Computed values

formula; system; theory; forming H–H bond length [angstrom]; MBO(H–H) for the bond being formed
activated complex in the gas-phase protolytic reaction between GeH2(OCH3)2 and CH3OH that yields GeH(OCH3)3 and H2; along the singlet reaction coordinate; ωB97X-D3(BJ); 1.11; 0.43